Calculations on IrAu<sub>2</sub>Sn<sub>4</sub> [C2/m, No. 12] with DFT-r2SCAN yield a mean Bader basin volume (Ir) of 22.5 Å³, a mean Bader basin volume (Au) of 24.8 Å³ and a mean Bader basin volume (Sn) of 21.7 Å³.